Calculated properties

At the PBE level, Nb4CN3 in Imm2 (+3.6% uniaxial strain along [010]) shows a density of states within about 0.2 eV of the Fermi energy of 0.407 states/eV per atom.

At the PET-OMAD-S (machine-learned potential) level, orthorhombic InGa2AlSb4 in Pmm2 shows a volume of 30.1 Å³ per atom.

At the PBE level, tetragonal Zn4GeSiO8 in I-4 (+3% uniaxial strain along [100]) (remark: doubtful) shows a directional harmonic mean hole mass ⟨1/mh*⟩⁻¹ of 3.022 m_e.

At the PBEsol level, rhombohedral ordered ZnSe0.875Te0.125 in R3m (+1.5% uniaxial strain along [0001], other dimensions held) (remark: doubtful: the gap is so narrow that the bands may be inverted) shows an electron effective mass of 0.08 m_e.

At the MS2 level, orthorhombic BC2P in Pmm2 shows an electron effective mass of 0.49 m_e.

According to PET-OMat-S (machine-learned potential), AgCuCl2 in P3m1 has a volume of 23.0 Å³ per atom.

At the PBE+D3 level, defect chalcopyrite CdGa2Se4 in I-4 (remark: doubtful: it includes the strain energy of another functional's geometry) shows a formation enthalpy of -0.65 eV atom⁻¹.

At the PBEsol level, rhombohedral CdZn3SSe3 in R3m shows a Debye temperature ΘD from the average sound velocity of 256.5 K.

According to HSE06, orthorhombic CdHg3S3Se in Amm2 has a calculated bandgap of 0.51 eV.

At the HSE06@PBE level, zincblende HfC shows a calculated smallest direct gap of 1.060 eV.

At the PET-MAD-S 1.6 (machine-learned potential) level, monoclinic InSn2 in P2 shows a volume of 27.4 Å³ per atom.

At the PBE level, Ta7NbC8 in C2/m (+1% biaxial strain in the (001) plane) shows a longest Nb–X distance (X = first-shell neighbor) of 2.264 Å and a lattice strain Δd/d0 of the (001) planes of -0.656 %.